| crystal | space group | case | functional | remark | result |
|---|---|---|---|---|---|
| CH2C(CH)CH* → CH2CCH* + CH* step on ruthenium/silicon-terminated CsCl-type RuSi(110) | - | - | r²SCAN+rVV10//rev-vdW-DF2 | the same calculation in rev-vdW-DF2 missed its lab check | activation barrier from the adsorbed reactant 1.17 eV |
| a-InGaZnO (In:Ga:Zn = 1:1:2) | - | Zn atom (bonded to 4 O; 2.89 Å from the defect) at interstitial H (charge -1; as a hydroxyl; nearest metals Ga at 2.4 Å, In at 2.6 Å, Zn at 2.9 Å, Ga at 3.1 Å and Ga at 3.3 Å) | LAK on r²SCAN geometries | such values missed their lab check; a learned potential made the glass; metals trap two of the electrons, and in HSE06 such forms are almost never as stable as charge +1; includes a lasting rearrangement of the glass | quadrupole coupling C_Q of ⁶⁷Zn 17.0 MHz |
| HfO2 with the monoclinic P21/c structure and dual cation substitution by Y (3.12%) and Ta (3.12%) | - | zero external stress, random alloy modelled by one Hf30YTaO64 SQS | r²SCAN+rVV10 | - | mean Bader charge of Y 2.24 e; mean Bader charge of Hf 2.72 e; mean Bader charge of Ta 3.04 e; mean Bader charge of O -1.36 e |
| cleavage of the Ga–O bond by the oxygen atom of NH2OH in a Ga(OH)2(H2O)-OGa(OH)2(H2O) cluster representing Ga2O3 in water | - | extra explicit waters: 3, etchant: 1 M, path: new group binds to the metal first | ωB97M-V/SMD//B3LYP-D4 | this method missed its lab check; includes the metal's uptake of water; the metal may hold too few waters; forms with a further bridge, which can be much lower, were left out | Gibbs energy of the product complex relative to the separated reactants (25 °C) 7.4 kJ/mol |
| PdSi | Pnma | 0.2 at.% excess Pd | RPBE + transition-state theory with r²SCAN vibrations | the same calculation in r2SCAN missed its lab check on diffusion in compounds; a lower path may exist | Arrhenius activation energy at 300 °C of the net-transport (not tracer) diffusivity of Pd (along b) 0.79 eV; log10 of the net-transport (not tracer) diffusivity of Pd in cm²/s at 100 °C (along b) -17.5; log10 of the net-transport (not tracer) diffusivity of Pd in cm²/s at 300 °C (along b) -13.8; log10 of the net-transport (not tracer) diffusivity of Pd in cm²/s at 400 °C (along b) -12.8 |
| a-Si3N4 with 4.3 NH2/nm² and 4.3 NH/nm² | - | reaction N-H* + Ru(PhEt)(Et-chd) → N-Ru(Et-chd)(PhEt·H)* (Ru(PhEt)(Et-chd) = (1-ethyl-1,4-cyclohexadiene)(ethylbenzene)ruthenium) at a full inhibitor layer of acetylacetone (enol) (bound by Hacac + NH2* → C5H7O2* + NH3; 3.4 per nm²), less one molecule per cell,, surface cell area 1.16 nm², p = 10 Pa | transition-state theory on HSE06-D3(BJ)//r²SCAN+rVV10 | not checked against measurements; a higher saddle may lie on the way; its edge-sharing tetrahedra may be unusually reactive; one patch of a glass that a learned potential made; the slab has a lower form; with estimated vibrations | log10 of the rate constant of the reaction from the adsorbed state in s⁻¹ (250 °C) -16.4 |
| the gas-phase ligand exchange RhCl(CO)2 + BH3 → RhH(CO)2 + BH2Cl | - | - | CCSD(T)//ωB97X-D3(BJ) | not checked against measurements | reaction enthalpy at 298 K -13.4 kJ/mol |
| interstitial Ru in amorphous HfO2 | - | charge: 0, configurational average over supercells | r2SCAN | a learned potential made the glass | Bader charge of Ru (at the start of migration) 0.27 e; net spin moment (at the start of migration) 0 μB; distance from Ru to its nearest atom (at the start of migration) 2.04 Å; strain energy of the glass (at the start of migration) 1.43 eV |
| zinc-blende Si0.5Ge0.5 | - | S replacing Si (S_Si), ordered alloy, total magnetic moment 1 μB for q = +1 and 0 μB for q = 0 | HISS | such barriers missed their lab check, and real ones can be far lower | Marcus capture barrier (electron capture at charge +1) 0.76 eV |
| clean Si-Co-Si trilayer-terminated CoSi2(111) | - | C atom (bonded to 3 H and Si; one of 3 alike) of intact adsorbed SiMe3(NMe2), coverage 0.91 × 10¹⁴ cm⁻² | r²SCAN ΔSCF on r²SCAN+rVV10 geometries | not checked against measurements; the hole is probably overscreened in this small cell | core-level C 1s binding-energy shift (relative to C bonded to 3 H and Si in gaseous SiMe3(NMe2), after adding the adsorbate-free surface's work function) -0.09 eV; final-state (screening) part of the C 1s shift (relative to C bonded to 3 H and Si in gaseous SiMe3(NMe2), after adding the adsorbate-free surface's work function) -1.66 eV |
| V_O with H and F added, near the amorphous Al2O3/amorphous InGaZnO4 interface | - | 6.4 Å into the a-InGaZnO4 from interface 1 | HSE06 | one site in one model; the defect moves or rebonds away from this site; a lower structure may be missing; not checked against measurements | binding energy (positive if bound) relative to a free H atom and a free F atom (charge +2 before and after) 6.75 eV; binding energy (positive if bound) relative to a free H atom and a free F atom (Fermi level at the VBM of amorphous InGaZnO4) 6.75 eV; binding energy (positive if bound) relative to a free H atom and a free F atom (Fermi level at mid-gap of amorphous InGaZnO4) 6.75 eV; binding energy (positive if bound) relative to a free H atom and a free F atom (Fermi level at the CBM of amorphous InGaZnO4) 6.75 eV |
| interstitial N at the coincidence interface of B20 CoSi(001) with O-terminated α-quartz SiO2(0001) | - | area per solute 1.54 nm², supercell with 8:7 surface cells, rotation angle 0°, in-plane strains in SiO2 of 2.9% and 1.8% | RPBE | the same calculation in r2SCAN missed its lab check; an idealized interface, with no sites tried inside the SiO2; the partner has distorted; the host has moments that may be an artifact; the interface was relaxed in a higher electronic state; the conductor would break within itself first; the fracture surfaces are metastable; the bare oxygen-rich face may have a lower form | Rice-Wang change in the work of separation per solute atom (negative if embrittling) (solute on the CoSi fracture surface) -0.33 eV |
| a-InGaZnO (In:Ga:Zn = 1:1:4) | - | In atom (bonded to 5 O at 2.06 to 2.38 Å), quenched structure 1, no defects | HSE06 on r²SCAN geometries | such values missed their lab check, which had only other elements; a learned potential made the glass | quadrupole coupling C_Q of ¹¹⁵In 162 MHz |
| reaction Al(C2H5)2(EtCp)* → Al(C2H5)2* + (EtCp)* on Al/Ni-terminated NiAl(110) | - | - | rev-vdW-DF2 | this method missed its lab check; a bond is so stretched that an adsorbate may be little more than its pieces; only an estimate, as no saddle converged | activation barrier from the adsorbed reactant 0.39 eV |
| 2H-MoSe2 | - | C replacing Se (C_Se) | HSE06 | a further charge may be stable | highest stable charge 0.00 e; lowest stable charge -1 e |
| single Ni adatom on α-cristobalite SiO2(101) with 4.9 single silanols per nm² | - | unreacted on the surface | rev-vdW-DF2 | the same calculation in r2SCAN+rVV10 missed its lab check; the program warned about an electronic state | binding energy against the free atom (positive if bound) 1.50 eV |
| surface reaction Al(C2H5)2(CH3O)_ads → Al(C2H5)2_ads + CH3O_ads on Al3Ta(110), Al termination | - | - | harmonic transition-state theory on RPBE//rev-vdW-DF2 | - | log10 of the forward rate constant in s⁻¹ (200 °C) 8.2; log10 of the forward rate constant in s⁻¹ (300 °C) 9.0; log10 of the forward rate constant in s⁻¹ (400 °C) 9.5; log10 of the backward rate constant in s⁻¹ (300 °C, per site at unit coverages) 10.9; log10 of the reaction probability per collision from the gas (300 °C) -3.3 |
| the gas-phase ligand exchange Ir(acac)(CO)2 + BH3 → IrH(CO)2 + BH2OC(CH3)(CHC(CH3)(O)) | - | acac: acetylacetonate | ωB97X-D3(BJ) | - | transition-state entropy at 298 K and 1 bar (relative to the separated reactants, singlet path, step 1 of 2) -145.0 J/(mol K); zero-point contribution to the transition-state enthalpy (relative to the separated reactants, singlet path, step 1 of 2) 11.3 kJ/mol |
| fluorine-doped silicate glass (SiOF) with 7 at% F (Si36F8O68 supercell) | - | one Xe atom, at rest in the deepest energy well of a single cell, centered 3.01 Å from the closest atom of the undisturbed matrix, with a closest contact of 3.14 Å between Xe and F | r²SCAN+rVV10 | the glass is a bond-switching model | harmonic wavenumber of the guest with the glass held still (highest mode) 70 cm-1; harmonic wavenumber of the guest with the glass held still (2nd highest mode) 60 cm-1; harmonic wavenumber of the guest with the glass held still (3rd highest mode) 30 cm-1 |
| Al/Sc-terminated Al3Sc(111) with adsorbed CH3C(O)CHCCH2 | - | - | r²SCAN+rVV10//rev-vdW-DF2 | the same calculation in rev-vdW-DF2 missed its lab check | adsorption energy (negative if bound) -3.47 eV; formation energy (against CH4(g), H2O(g) and H2(g)) 4.65 eV |
| bare W(110) facet | - | reaction WF5* → WF4* + F* (further dissociation; following WF6 → WF5* + F*; the grafted W is bonded to four W of the surface), A = 1.13 nm² per surface cell | r²SCAN+rVV10 | not checked against measurements | reaction energy -0.54 eV; reaction energy (to the product, at the best site found) -0.69 eV |
| Ge(SiH3)F2-H + CH3CO3H reaction in water (Ge-H bond oxidation, SiGe cluster model) | - | stepwise oxidation mechanism, 3 additional explicit waters, etchant concentration 1 mol/L | ωB97M-V/SMD//B3LYP-D4 | this method missed its lab check; the change with temperature is unreliable; probably too high, as this functional overestimates saddles with a long O-O bond; ωB97M-V's barriers for Ge and SiGe are far above those from measured etch rates | Gibbs energy barrier at 80 °C (largest rise from the reactants or any minimum reached first) 141.6 kJ/mol; log10 of the Eyring rate per bond in s⁻¹ (80 °C, 1 mol/L of etchant) -8.1 |
| Rh2Si | Pnma, #62 | (101)-oriented surface, outer planes as cut: Si/Rh/Rh/Rh at depths of 0.0/0.2/0.5/0.7 Å, number 1 by rising energy of 2 such terminations, which differ deeper down, axes: 5.5 × 3.9 × 7.4 Å | optB88-vdW//rev-vdW-DF2 | not checked against measurements | work function 5.0 eV |
| an interstitial O2 molecule in amorphous In-Ga oxide (In:Ga = 1:1) | - | at a site beside a void where it rests at charge 0 as a triplet O2 molecule, with O bonded to no metal, and O bonded to no metal | HSE06 | a learned potential made the glass; not checked against measurements, and a related check on crystals missed; one site in one model | effective correlation energy U 0.59 eV |